Computed values

| Formula | Space group | Case | Method | Remark | Result |
|---|---|---|---|---|---|
| transition state of the gas-phase oxidative addition Ir(acac) + CH4 → IrH(acac)(CH3) | - | singlet path, step 2 of 2; acac: acetylacetonate | ωB97X-D3(BJ) | - | magnitude of the imaginary frequency 344 cm-1; total Hirshfeld charge on the first reactant's atoms -0.03 e |
| pentatungsten trisilicide (W5Si3) | I4/mcm | W5Si3-type structure, in tension along [001], other stresses relaxed | DFT (r2SCAN) | past the first instability in r2SCAN | transverse strain (perpendicular to the load and to [100], at 22.5% tensile strain) -4.4 %; transverse strain (perpendicular to the load and to [100], at 25% tensile strain) -4.7 %; transverse strain (perpendicular to the load and to [100], at 27.5% tensile strain) -5.0 %; transverse strain (perpendicular to the load and to [100], at 30% tensile strain) -5.3 %; transverse strain (perpendicular to the load and to [100], at 32.5% tensile strain) -5.6 %; transverse strain (perpendicular to the load and to [100], at 35% tensile strain) -5.8 % |
| amorphous phase of In-Ga-Zn-O with 2:3:1 cation stoichiometry | - | Ga atom (bonded to 4 O; 3.83 Å from the defect) at interstitial H (charge -1; as H on metal; nearest metals Ga at 1.9 Å, In at 1.9 Å, Ga at 3.0 Å, Ga at 3.2 Å and Ga at 3.3 Å) | HSE06 on r²SCAN geometries | such values missed their lab check; a learned potential made the glass; usually not the lowest form at this charge | quadrupole coupling C_Q of ⁷¹Ga 9.4 MHz |
| the reaction MoBr2* + H* → MoBr* + HBr* on Mo/Si-terminated tetragonal MoSi2(110) | - | - | harmonic transition-state theory on rev-vdW-DF2 | this method missed its lab check on barriers; no saddle, and the path may rise further | log10 of the forward rate constant in s⁻¹ (200 °C, per site at unit coverages) -7.7; log10 of the forward rate constant in s⁻¹ (300 °C, per site at unit coverages) -4.0; log10 of the forward rate constant in s⁻¹ (400 °C, per site at unit coverages) -1.4; log10 of the backward rate constant in s⁻¹ (300 °C, per site at unit coverages) 11.9 |
| the reaction AlI3* → AlI2* + I* on Al/Co-terminated CoAl(110) precovered with 6.6 Cl per nm² | - | 0.91 nm² cell | optB88-vdW//rev-vdW-DF2 | the same calculation in rev-vdW-DF2 missed its lab check on clean surfaces' barriers; the saddle has no imaginary mode on a rigid slab; the layer rearranges into a higher form than its reference, and a lower one may exist; any barrier to entering the layer is left out | energy of the transition state relative to the gas-phase reactant -0.74 eV |
| loss of H from Ir(acac)(CO)2* to give Ir(CH3C(O)CC(CH3)O)(CO)2* and H* on Ir(211) precovered by NH at 7.7 per nm² | - | 1.82 nm² cell, acac: acetylacetonate | r²SCAN+rVV10//rev-vdW-DF2 | the same calculation in rev-vdW-DF2 missed its lab check on clean surfaces' barriers; the barrier may be far too high, as the path may not begin at the reactant's lowest pose | energy of the transition state relative to the gas-phase reactant -2.18 eV; energy of the transition state less that on the clean surface, both relative to the gas 1.81 eV |
| near-interface Si dangling bond backed by three O, SiO2 on Si0.5Ge0.5(001) strained to Si | - | 3.6 Å into the amorphous SiO2 from interface 2, total charge 0, reaction: Si-H + HF → Si-F + H2 | HSE06 + transition-state theory with a kT/h prefactor | one path at one site in one model; not checked against measurements | log10 of the zero-point-corrected reverse rate per second (at 125 °C) -22.0; log10 of the zero-point-corrected reverse rate per second (at 400 °C) -7.5 |
| amorphous phase of In-Ga-Zn-O with 4:1:1 cation stoichiometry | - | O atom (bonded to 4 In at 2.16 to 2.24 Å), defect-free, quenched sample 7 | DFT (r2SCAN) | such values missed their lab check; a learned potential made the glass; the sign means little, as η is near 1 | quadrupole coupling C_Q of ¹⁷O 1.60 MHz; field-gradient asymmetry η 0.91 |